First-principles data

DFT-HSE06 run on ScCoFeSi₂ (I4̄m2) finished: N(E) within ~0.4 eV of E_F = 0.329 states/eV per atom